DFT results

Crystal & Symmetry & Theory & DOS at E$_{F}$ with SOC [per eV per atom] \\
\hline
La$_{4}$Ir$_{2}$Sb & Cmcm & r²SCAN & 0.76 \\